With harmonic transition-state theory on r2SCAN+rVV10//rev-vdW-DF2, we obtain for the reaction Rh(C2H4)2(Cp)* + H* → Rh(C2H4)2* + CpH* on Rh(100) (remark: the same calculation in rev-vdW-DF2 missed its lab check on barriers; the path may rise further; the barrier may be far too high, as the path may not begin at the reactant's lowest pose; only an estimate, as no saddle converged) a 300 °C reverse rate constant per site at unit coverages, log10(k/s⁻¹) of 0.2. Calculations on the reaction Si2H6* + Cl* → SiH3SiH2* + HCl* on Ni-terminated δ-Ni2Si(100) (axes b < a < c) precovered with 5.7 Cl per nm² (1.05 nm² cell) with harmonic transition-state theory on rev-vdW-DF2 (remark: this method missed its lab check on clean surfaces' barriers; an adsorbed state may be short-lived; the layer rearranges into a higher form than its reference, and a lower one may exist; an adsorbate has partly split) yield a 300 °C reverse rate constant per site at unit coverages, log10(k/s⁻¹) of 1.2. With harmonic transition-state theory on RPBE//rev-vdW-DF2, we obtain for the splitting of surface-bound Si₂H₆ into 2 surface-bound SiH₃ fragments on ruthenium(101̄5) with a pre-existing silicon coverage of 5.9 atoms per nm² (supercell area of 1.35 nm²) a 300 °C reverse rate constant per site at unit coverages, log10(k/s⁻¹) of -2.3 and a log10 of the reactive uptake coefficient per gas-surface collision at T = 300 °C of 0.0. With harmonic transition-state theory on RPBE//rev-vdW-DF2, we obtain for the surface reaction Mo(OH)Cl₄_ads + H_ads → MoCl₄_ads + H₂O_ads on Si-terminated Mo₅Si₃(110) (remark: a bond is so stretched that an adsorbate may be little more than its pieces; the barrier may be far too high, as the path may not begin at the reactant's lowest pose; only an estimate, as no saddle converged; further bonds break past the saddle) a 300 °C reverse rate constant per site at unit coverages, log10(k/s⁻¹) of 1.8. With harmonic transition-state theory on r2SCAN+rVV10//rev-vdW-DF2, we obtain for the bond-breaking step that turns adsorbed RuH(PF₃) into adsorbed Ru(PF₃) plus hydrogen adatom on Al/Ru-terminated RuAl(110) (remark: the same calculation in rev-vdW-DF2 missed its lab check on barriers; the barrier may be far too high, as the path may not begin at the reactant's lowest pose; the slab's lower magnetic state isn't used) a 300 °C reverse rate constant per site at unit coverages, log10(k/s⁻¹) of 11.0. Calculations on the reaction Ir(C2H4)(Cp)* → Ir(C2H4)* + (Cp)* on Ir(111) with harmonic transition-state theory on RPBE//rev-vdW-DF2 yield a 300 °C reverse rate constant per site at unit coverages, log10(k/s⁻¹) of 5.0. With harmonic transition-state theory on RPBE//rev-vdW-DF2, we obtain for the reaction Ni(CH2CHCH2)(Cp)* + O* → Ni(CH2CHCH2)* + cyclo[CH(O)CHCHCHCH]* on Ni(111) (remark: the path may rise further; only an estimate, as no saddle converged) a 300 °C reverse rate constant per site at unit coverages, log10(k/s⁻¹) of 7.4. Calculations on the step H₂O* + I* → HI* + OH* on Mo(321) with a preadsorbed I coverage of 6.3 nm⁻² (supercell area of 1.11 nm²) with harmonic transition-state theory on RPBE//rev-vdW-DF2 (remark: an adsorbed state may be short-lived) yield a 300 °C reverse rate constant per site at unit coverages, log10(k/s⁻¹) of 5.3. Calculations on the reaction Si3H8* → SiH3SiHSiH3* + H* on Si-terminated CoSi2(111) precovered with 1.3 iPr-amd per nm² (1.49 nm² cell, iPr-amd: N,N'-diisopropylacetamidinate) with harmonic transition-state theory on r2SCAN+rVV10//rev-vdW-DF2 (remark: the same calculation in rev-vdW-DF2 missed its lab check on clean surfaces' barriers; an adsorbed state may be short-lived) yield a 300 °C reverse rate constant per site at unit coverages, log10(k/s⁻¹) of -1.9. Calculations on the reaction Ni(acac)2* + H* → Ni(acac)* + Hacac* on Ni/Si-terminated NiSi(010) (axes b < a < c) (Hacac: acetylacetone (enol), acac: acetylacetonate) with harmonic transition-state theory on RPBE//rev-vdW-DF2 (remark: the surface itself rearranges; may include a sideways shift of the top layer, which this method favours; only an estimate, as no saddle converged) yield a 300 °C reverse rate constant per site at unit coverages, log10(k/s⁻¹) of 11.6. Calculations on the reaction Pt(CH3)3(Cp)* + O* → Pt(CH2)(CH3)2(Cp)* + OH* on Pt(111) with harmonic transition-state theory on RPBE//rev-vdW-DF2 (remark: an adsorbate's ring lies on the surface, and has nearly left its metal) yield a 300 °C reverse rate constant per site at unit coverages, log10(k/s⁻¹) of -0.5. Calculations on CH₃CHCH₂NCH₃(ads) → CH₃CHCHNCH₃(ads) + H(ads) on Al/Cu-terminated θ-CuAl₂(101) with harmonic transition-state theory on rev-vdW-DF2 (remark: this method missed its lab check on barriers) yield a 300 °C reverse rate constant per site at unit coverages, log10(k/s⁻¹) of 4.4. With harmonic transition-state theory on optB88-vdW//rev-vdW-DF2, we obtain for the reaction Ti(CH3)Cp2* → Ti(CH3)(Cp)* + (Cp)* on Si/Ti-terminated C54-TiSi2(131) (axes a < b < c) (remark: the same calculation in rev-vdW-DF2 missed its lab check on barriers) a 300 °C reverse rate constant per site at unit coverages, log10(k/s⁻¹) of -1.8. Calculations on the reaction Ti(Cp)* → Ti* + (Cp)* on Si/Ti-terminated Ti5Si3(0001) with harmonic transition-state theory on optB88-vdW//rev-vdW-DF2 (remark: the same calculation in rev-vdW-DF2 missed its lab check on barriers; the program warned about an electronic state) yield a 300 °C reverse rate constant per site at unit coverages, log10(k/s⁻¹) of 7.0. With harmonic transition-state theory on rev-vdW-DF2, we obtain for the reaction Ni(CH3C(CH2)CH3)(tmeda)Cl* → Ni(tmeda)Cl* + CH3C(CH2)CH3* on Al-terminated NiAl(100) (tmeda: tetramethylethylenediamine) (remark: this method missed its lab check on barriers; no saddle, as the path falls straight to the products; a reactant or product has no intact minimum) a 300 °C reverse rate constant per site at unit coverages, log10(k/s⁻¹) of -5.6. Calculations on SiH₂(ads) → SiH(ads) + H(ads) on Si-terminated tetragonal MoSi₂(112) with harmonic transition-state theory on optB88-vdW//rev-vdW-DF2 (remark: the same calculation in rev-vdW-DF2 missed its lab check on barriers; the surface itself rearranges) yield a 300 °C reverse rate constant per site at unit coverages, log10(k/s⁻¹) of 6.5.